DFT results

r2SCAN run on a-InGaZnO4, O atom (bonded to 2 In, 1 Ga and 1 Zn; 3.42 Å from the defect) at an O vacancy holding one H (charge -1; as H on metal; the missing O was bonded to 3 In and 1 Ga; nearest metals Ga at 1.5 Å, Zn at 1.9 Å, Ga at 2.2 Å, Zn at 3.2 Å and Ga at 3.3 Å) (remark: such values missed their lab check; a learned potential made the glass; metals trap two of the electrons, and in HSE06 such forms are almost never as stable as charge +1; the sign means little, as η is near 1) finished: ¹⁷O quadrupolar coupling constant C_Q = -2.16 MHz, electric-field-gradient (EFG) asymmetry η = 0.94
LC-ωPBE-D3(BJ)/SMD//B3LYP-D4 run on aqueous cleavage of the Si-O bond of SiF3-OSO2OH (a cluster model of SiO2 in sulfuric acid) by HF with H3O⁺, 3 further explicit waters, etchant at 1 mol/L, its parts already together, associative path (remark: this method missed its lab check) finished: activation free energy at 25 °C (largest rise from the reactants or any earlier minimum) = 20.1 kJ mol⁻¹, log10 of the reaction rate per bond in 1/s from the Eyring equation at 25 °C with the preassociated etchant complex at 1 M = 9.3
r2SCAN+rVV10//rev-vdW-DF2 run on the reaction Mo((CH3)3CN)2(CH3)Cl* + H* → Mo((CH3)3CN)2Cl* + CH4* on Mo(110) (remark: this method puts whole depositions too far uphill; a ligand is bound by another atom than usual) finished: reaction energy E_rxn, non-interacting separate adsorbates = 0.73 eV
scalar-relativistic r2SCAN run on isolated neutral Be–S diatomic system, lowest electronic state found, positive if the S end is positive finished: permanent dipole moment (PDM) at R = 0.7 Å = 0.77 D, permanent dipole moment (PDM) at R = 0.8 Å = 0.36 D, permanent dipole moment (PDM) at R = 0.9 Å = -0.75 D, permanent dipole moment (PDM) at R = 1 Å = -2.23 D, permanent dipole moment (PDM) at R = 1.1 Å = -3.31 D, permanent dipole moment (PDM) at R = 1.2 Å = -3.90 D
r2SCAN+rVV10 run on initially bare MgO(100), after adsorbing 11.4 HBr per nm², 1.41 nm² cell (remark: a rebuilt layer, which a real surface needn't reach) finished: pre-modification mean Bader charge, lifted surface O bonded to 1 added H = -1.74 e, mean Bader charge of lifted surface O bonded to 1 H from the added atoms, after modification = -1.49 e, mean interatomic distance r(O–Mg) in the unmodified structure for back bonds that remain intact when surface O binds 1 added H and is lifted = 2.098 angstrom, O–Mg bond length following modification, averaged over the intact back bonds of raised surface O bonded to 1 added H = 2.059 angstrom
optB88-vdW//rev-vdW-DF2 run on reaction 55 TiAl(s) + Ti(N(CH3)2)3Cp(g) → 55/2 TiAl2(s) + 3 Ti2N(s) + 23/2 TiH2(s) + 11 TiC(s) (remark: this method missed its lab check, putting depositions too far uphill) finished: ΔEel for the reaction = -38.29 eV, Gibbs reaction energy at 200 °C, all gases at 1 bar each = -36.76 eV, Gibbs reaction energy at 300 °C, all gases at 1 bar each = -36.03 eV, Gibbs reaction energy at 400 °C, all gases at 1 bar each = -35.34 eV
ωB97M-V//ωB97X-D3(BJ) run on gas-phase dissociative ionization e⁻ + TiCl3(NEtMe) → TiCl2(NEtMe)⁺ (rearranged) + Cl + 2 e⁻ (remark: not checked against measurements) finished: Eth (thermochemical, 0 K) = 11.49 eV
HSE06 on r2SCAN geometries run on amorphous InGaZnO_x (In/Ga/Zn molar ratio 3/1/2), In atom (neighbours O at 2.10, 2.16, 2.16 and 2.24 Å; nearest metal Zn at 3.01 Å; 2.1 Å from the defect) with the most spin in its sphere at an O vacancy (charge +1; the missing O was bonded to 3 In and 1 Zn; nearest metals Zn at 1.7 Å, In at 2.1 Å, In at 2.4 Å, In at 2.7 Å and In at 3.4 Å) (remark: not checked against measurements; a learned potential made the glass; it may ionize in a larger cell; this method's Ga and In couplings were 30 to 70% too small in two measured radicals; the isotropic part lacks core polarization; this form is never the stable one in HSE06) finished: isotropic hyperfine constant A_iso of ¹¹⁵In = 3503 MHz, smallest-magnitude principal value of the ¹¹⁵In hyperfine tensor = 3427 MHz, principal ¹¹⁵In hyperfine coupling constant of intermediate magnitude = 3435 MHz, principal ¹¹⁵In hyperfine coupling constant of greatest magnitude = 3647 MHz